Simulation summary

* ordered W₀.₈Mo₀.₂(010) (Fmmm), 4.5 Å film: PBE DOS within ~0.2 eV of E_F 1.063 states/eV per atom